Simulation summary

Hf3Pd2Al3 (P-62m) by HSE06 -> calculated band gap 0.00 eV
MgPbSe2 (P4/mmm) by WC -> lowest ω_opt(Γ) (< 0 if imaginary) 46.65 cm-1
Y2Se3 (P-3m1) by HSE06 -> conduction-band effective mass 0.38 m0
Al3P2As (P3m1), at 4 GPa by PBEsol -> lattice parameter a 3.859 Å, length of lattice vector c 9.455 Å, calculated density 2.966 g/cm3, mean nearest-neighbour distance 2.348 Å, shortest Al–neighbor distance in the first coordination shell 2.335 Å, first-shell Al bond distance (max.) 2.416 Å